First-principles data

According to rev-vdW-DF2, trigonal Ge2Sb2Te5 (+2% uniaxial deformation along [1-100], cell otherwise fixed) has a mean distance to the nearest neighbour of 3.008 Å, a shortest distance from Ge to its first shell of neighbours of 2.994 Å and a longest distance from Ge to its first shell of neighbours of 3.041 Å.
At the PBE level, a sheet of Y2OSe2 (on the lattice of Bi2OSe2) shows a mean distance to the nearest neighbour of 2.541 Å, a height between the outermost atoms of 11.93 Å and a mean distance from the Y site to its first shell of neighbours of 2.610 Å.